hydroxylated monoclinic ZrO2(-111) surface (4.5 bridging OH/nm²), surface Zr atom (bonded to 6 O, and to I of the adsorbate; 1.5 Å below the adsorbate-free surface's top heavy atom; one of 2 alike) beside intact adsorbed HfI4, coverage = 0.75/nm2 | r2SCAN+rVV10 (remark: a bond of the surface opens) | minimum bond distance r_min(Zr–O) 2.03 Å | length of the longest zirconium–oxygen bond 2.31 Å | Zr(surface)-I(adsorbate) bond distance 3.36 Å